Computed values

compound & space group & functional & bulk modulus [GPa] \\
\hline
Ca-Cu-Ga compound Ca$_{3}$Cu$_{3}$Ga$_{8}$ & Immm, orthorhombic & r2SCAN+rVV10 & 75 \\
CdAs2 & I4122 & DFT-r2SCAN & 44 \\
Zr$_{7}$SiO$_{16}$ & P1, triclinic & DFT-r2SCAN & 155 \\
Gd2RuCd & P4/mmm & DFT-r2SCAN & 71 \\
W2N3 & Cm & r2SCAN+rVV10 & 293 \\
Sc2ZrN3 & I4/mmm & DFT-r2SCAN & 232 \\
lithium scandium selenide (LiSc$_{3}$Se$_{4}$) & I4/mmm, tetragonal & r2SCAN+rVV10 & 78 \\
hafnium zirconium nitride (Hf$_{2}$Zr$_{6}$N) & P$\bar{3}$m1, trigonal & DFT-r2SCAN & 112 \\
La-Co-In compound La$_{9}$Co$_{2}$In$_{3}$ & P$\bar{3}$m1, trigonal & DFT-r2SCAN & 38 \\
copper mercury indium selenide (CuHg$_{2}$InSe$_{4}$) & Cm, monoclinic & r2SCAN+rVV10 & 54 \\
V-Co compound V$_{2}$Co & I4/mmm, tetragonal & DFT-r2SCAN & 204 \\
calcium nickel arsenide (CaNiAs) & I4$_{1}$md, tetragonal & DFT-r2SCAN & 86 \\
Mg-Pd-Ga compound Mg$_{7}$Pd$_{2}$Ga$_{2}$ & C2/m, monoclinic & DFT-r2SCAN & 66 \\
Hg2Tl7 & C2/m & r2SCAN+rVV10 & 36 \\
Na2GeTeO6 & P-31c & DFT-r2SCAN & 94 \\
Cs$_{8}$Hg$_{7}$CrH$_{8}$F$_{48}$ & Cm, monoclinic & DFT-r2SCAN & 17 \\
Sc4NiGe8 & Pmm2 & DFT-r2SCAN & 90 \\
Er-Pd-Au compound Er$_{2}$Pd$_{5}$Au$_{5}$ & C2/m, monoclinic & DFT-r2SCAN & 145 \\
BiSb$_{2}$Te$_{3}$ & P$\bar{3}$m1, trigonal & r2SCAN+rVV10 & 33 \\
RaV4O10 & P-1 & r2SCAN+U & 97 \\
sodium metasilicate & Cmc2$_{1}$, orthorhombic & r2SCAN+rVV10 & 71 \\
sodium hexachloromolybdate(III) & P$\bar{3}$1c, trigonal & r2SCAN+rVV10 & 24 \\
Y5Ru2O12 & C2/m & DFT-r2SCAN & 167 \\
Ti3VN & P2/m & DFT-r2SCAN & 148 \\